Relaxed structures from a DFT study of Ga on In's site next to Si on In's site in In2O3 (Ia-3)

They can include metastable forms, forms that only their symmetry keeps from distorting, and reference structures, such as a clean host or a free molecule. Many lattices were held, and may come from another functional. Learned potentials proposed many of the starting structures, and made any amorphous part.

A supercell with the defect (1 Ga, 30 In, 48 O and 1 Si atoms, charge +1), relaxed in r2SCAN:
80
Lattice="0 10.157 0 0 0 -10.157 -10.157 0 0" pbc="T T T"
In 0 0.03 -10.154
In -7.645 2.899 -10.147
In -7.607 7.968 -10.149
In -5.055 10.115 -10.126
Ga -2.444 7.401 -10.049
O -6.509 1.343 -9.194
O -3.612 3.757 -9.203
O -8.727 6.438 -9.19
O -1.474 8.829 -9.169
O -3.969 6.603 -8.951
O -0.994 1.478 -8.87
O -9.255 3.71 -8.87
O -6.052 8.723 -8.804
O -3.742 0.987 -8.733
O -6.396 4.131 -8.746
O -1.367 6.114 -8.747
O -8.839 9.199 -8.72
In -5.085 2.546 -7.958
In 0.001 7.619 -7.945
In -7.275 0.003 -7.614
In -7.969 5.088 -7.638
In -2.844 5.102 -7.638
In -2.217 10.149 -7.612
In -10.147 2.542 -7.294
In -5.054 7.62 -7.3
O -8.824 0.96 -6.515
O -1.323 4.127 -6.531
O -6.402 6.062 -6.527
O -3.741 9.169 -6.478
O -6.035 1.429 -6.417
O -4.09 3.67 -6.393
O -9.223 6.468 -6.375
O -0.997 8.658 -6.366
O -1.414 1.291 -6.087
O -8.681 3.726 -6.079
O -3.624 6.408 -6.047
O -6.506 8.815 -6.04
In -5.078 0.001 -5.076
In -7.607 2.18 -5.083
In -2.498 2.852 -5.1
In -5.076 5.086 -5.085
In -7.638 7.279 -5.076
In -10.143 10.112 -5.083
In -10.145 5 -5.034
In -2.571 7.913 -5.015
O -3.645 1.365 -4.092
O -6.441 3.733 -4.1
O -8.767 8.765 -4.071
O -0.851 3.458 -3.935
O -9.148 1.358 -3.75
O -6.059 6.491 -3.736
O -4.115 8.743 -3.704
O -6.403 0.964 -3.647
O -8.898 6.046 -3.609
O -1.74 6.107 -3.629
O -1.354 9.079 -3.631
O -3.574 4.169 -3.521
In -5.072 2.514 -2.86
In -0.057 7.578 -2.752
In -7.278 5.081 -2.53
Si -2.543 5.084 -2.536
In -7.943 10.142 -2.534
In -2.87 10.124 -2.512
In -10.149 2.57 -2.291
In -5.036 7.596 -2.177
O -3.652 5.921 -1.614
O -1.348 1.078 -1.448
O -8.895 4.148 -1.429
O -1.729 4.079 -1.434
O -6.375 9.175 -1.416
O -4.113 1.363 -1.334
O -6.053 3.657 -1.341
O -9.158 8.77 -1.318
O -1.058 6.801 -1.08
O -8.753 1.383 -0.992
O -6.442 6.415 -0.96
O -3.564 8.677 -0.896
In -2.567 2.23 -0.051
In -0.073 5.192 -0.07
In -5.018 5.093 -0.02

A supercell with the defect (1 Ga, 30 In, 48 O and 1 Si atoms, charge +1), relaxed in HSE06:
80
Lattice="0 10.157 0 0 0 -10.157 -10.157 0 0" pbc="T T T"
In -7.609 7.968 -10.152
In 0 0.033 -10.15
In -7.647 2.898 -10.149
In -5.065 10.116 -10.128
Ga -2.439 7.412 -10.044
O -6.515 1.343 -9.185
O -3.608 3.755 -9.201
O -8.719 6.441 -9.181
O -1.479 8.834 -9.156
O -1.002 1.479 -8.871
O -9.246 3.715 -8.869
O -3.963 6.598 -8.95
O -6.391 4.124 -8.752
O -6.06 8.723 -8.806
O -3.752 0.988 -8.733
O -1.355 6.111 -8.736
O -8.847 9.192 -8.719
In -5.087 2.547 -7.954
In 0 7.616 -7.938
In -7.283 0.004 -7.615
In -7.96 5.088 -7.64
In -2.836 5.101 -7.637
In -2.224 10.151 -7.609
In -10.148 2.544 -7.299
In -5.056 7.623 -7.304
O -8.829 0.968 -6.518
O -1.318 4.119 -6.53
O -6.395 6.07 -6.532
O -3.75 9.17 -6.475
O -6.043 1.429 -6.416
O -4.081 3.675 -6.395
O -9.212 6.46 -6.373
O -1.004 8.654 -6.362
O -1.416 1.288 -6.094
O -8.67 3.723 -6.087
O -3.621 6.413 -6.052
O -6.512 8.819 -6.047
In -5.085 0.004 -5.075
In -7.606 2.18 -5.084
In -2.491 2.852 -5.098
In -5.075 5.089 -5.092
In -7.641 7.283 -5.076
In -10.145 10.112 -5.086
In -10.124 4.987 -5.035
In -2.58 7.924 -5.019
O -3.648 1.368 -4.089
O -6.432 3.735 -4.097
O -8.775 8.765 -4.071
O -0.834 3.447 -3.946
O -9.142 1.352 -3.753
O -6.066 6.49 -3.742
O -4.115 8.749 -3.703
O -6.405 0.969 -3.646
O -8.899 6.052 -3.605
O -1.737 6.106 -3.615
O -1.36 9.078 -3.631
O -3.566 4.163 -3.528
In -5.073 2.513 -2.86
In -0.064 7.581 -2.748
In -7.276 5.082 -2.531
Si -2.543 5.08 -2.538
In -7.946 10.14 -2.536
In -2.873 10.125 -2.512
In -10.149 2.568 -2.293
In -5.035 7.593 -2.18
O -3.661 5.909 -1.623
O -1.353 1.082 -1.445
O -8.896 4.146 -1.429
O -1.723 4.084 -1.44
O -6.38 9.168 -1.416
O -4.112 1.355 -1.334
O -6.058 3.655 -1.343
O -9.156 8.778 -1.318
O -1.047 6.814 -1.061
O -8.759 1.385 -0.995
O -6.436 6.414 -0.968
O -3.57 8.674 -0.898
In -0.062 5.203 -0.066
In -2.576 2.219 -0.045
In -5.014 5.089 -0.023

A supercell with the defect (1 Ga, 30 In, 48 O and 1 Si atoms, charge +1), relaxed in PBEsol:
80
Lattice="0 10.157 0 0 0 -10.157 -10.157 0 0" pbc="T T T"
In -0.004 0.028 -10.152
In -7.609 7.967 -10.151
In -7.644 2.899 -10.147
Ga -2.45 7.385 -10.063
In -5.056 10.113 -10.127
O -6.509 1.343 -9.191
O -3.617 3.752 -9.197
O -8.731 6.436 -9.189
O -1.474 8.815 -9.177
O -1.001 1.47 -8.864
O -9.254 3.709 -8.866
O -3.973 6.597 -8.95
O -1.371 6.11 -8.76
O -6.057 8.723 -8.804
O -3.742 0.987 -8.737
O -6.398 4.128 -8.749
O -8.841 9.195 -8.722
In -5.085 2.546 -7.958
In -0.003 7.616 -7.95
In -7.277 0.003 -7.615
In -7.97 5.087 -7.637
In -2.846 5.101 -7.638
In -2.217 10.146 -7.614
In -10.149 2.541 -7.293
In -5.055 7.62 -7.299
O -8.824 0.964 -6.514
O -1.325 4.124 -6.525
O -6.403 6.064 -6.523
O -3.741 9.17 -6.473
O -6.038 1.428 -6.418
O -4.087 3.675 -6.394
O -9.223 6.465 -6.379
O -1.002 8.66 -6.373
O -1.413 1.297 -6.085
O -8.687 3.726 -6.075
O -3.625 6.412 -6.051
O -6.506 8.816 -6.043
In -5.08 0.003 -5.075
In -7.606 2.182 -5.083
In -2.5 2.859 -5.096
In -5.07 5.09 -5.08
In -7.639 7.279 -5.077
In -10.146 10.114 -5.087
In -10.145 5.007 -5.033
In -2.571 7.918 -5.017
O -3.648 1.369 -4.09
O -6.435 3.734 -4.098
O -8.772 8.768 -4.071
O -0.884 3.503 -3.895
O -9.153 1.366 -3.752
O -1.719 6.125 -3.653
O -6.058 6.492 -3.736
O -4.114 8.747 -3.703
O -6.407 0.968 -3.647
O -8.889 6.052 -3.612
O -1.354 9.088 -3.636
O -3.568 4.177 -3.518
In -5.069 2.519 -2.861
In -0.057 7.581 -2.762
In -7.274 5.081 -2.532
Si -2.503 5.088 -2.531
In -7.947 10.143 -2.534
In -2.873 10.124 -2.511
In -10.151 2.57 -2.285
In -5.033 7.593 -2.176
O -3.635 5.925 -1.601
O -1.348 1.075 -1.445
O -8.887 4.143 -1.427
O -1.708 4.064 -1.402
O -6.381 9.17 -1.415
O -4.112 1.359 -1.335
O -6.052 3.658 -1.34
O -9.165 8.768 -1.319
O -1.08 6.761 -1.115
O -8.758 1.38 -0.993
O -6.44 6.415 -0.964
O -3.568 8.675 -0.897
In -2.567 2.228 -0.05
In -0.069 5.184 -0.07
In -5.016 5.09 -0.023

A supercell with the defect (1 Ga, 30 In, 48 O and 1 Si atoms, charge +1), relaxed in RPBE:
80
Lattice="0 10.157 0 0 0 -10.157 -10.157 0 0" pbc="T T T"
In -0.005 0.028 -10.153
In -7.61 7.968 -10.15
In -7.643 2.901 -10.145
Ga -2.458 7.378 -10.072
In -5.052 10.115 -10.126
O -6.517 1.338 -9.198
O -3.606 3.761 -9.2
O -8.725 6.426 -9.198
O -1.482 8.819 -9.185
O -3.984 6.609 -8.953
O -0.997 1.486 -8.872
O -9.263 3.698 -8.873
O -1.37 6.101 -8.754
O -6.053 8.713 -8.809
O -3.743 0.988 -8.729
O -6.393 4.135 -8.736
O -8.848 9.2 -8.711
In -5.084 2.547 -7.96
In -0.005 7.613 -7.955
In -7.274 0.003 -7.616
In -7.974 5.087 -7.635
In -2.852 5.101 -7.637
In -2.216 10.145 -7.617
In -10.149 2.542 -7.29
In -5.054 7.617 -7.298
O -8.829 0.961 -6.525
O -1.321 4.132 -6.533
O -6.397 6.057 -6.532
O -3.743 9.169 -6.483
O -6.032 1.439 -6.413
O -4.093 3.662 -6.386
O -9.232 6.477 -6.373
O -0.999 8.644 -6.366
O -1.422 1.291 -6.081
O -8.682 3.736 -6.065
O -3.613 6.402 -6.045
O -6.515 8.82 -6.039
In -5.077 0.002 -5.076
In -7.606 2.183 -5.082
In -2.502 2.859 -5.098
In -5.068 5.089 -5.075
In -7.637 7.276 -5.079
In -10.145 10.112 -5.088
In -0.001 5.016 -5.028
In -2.562 7.909 -5.01
O -3.636 1.362 -4.092
O -6.446 3.739 -4.1
O -8.759 8.773 -4.074
O -0.889 3.5 -3.892
O -9.157 1.375 -3.758
O -1.729 6.118 -3.66
O -6.053 6.504 -3.739
O -4.116 8.735 -3.711
O -6.399 0.965 -3.638
O -8.892 6.047 -3.602
O -1.345 9.094 -3.625
O -3.577 4.181 -3.503
In -5.065 2.521 -2.861
In -0.05 7.579 -2.763
In -7.274 5.08 -2.531
Si -2.505 5.089 -2.527
In -7.945 10.143 -2.534
In -2.872 10.124 -2.512
In -10.147 2.569 -2.284
In -5.035 7.595 -2.175
O -3.628 5.934 -1.597
O -1.341 1.068 -1.457
O -8.891 4.146 -1.437
O -1.722 4.062 -1.396
O -6.374 9.177 -1.426
O -4.113 1.374 -1.33
O -6.046 3.65 -1.332
O -9.168 8.758 -1.314
O -1.08 6.756 -1.124
O -8.744 1.374 -0.989
O -6.451 6.41 -0.96
O -3.563 8.687 -0.899
In -2.558 2.24 -0.058
In -0.077 5.173 -0.072
In -5.018 5.092 -0.019
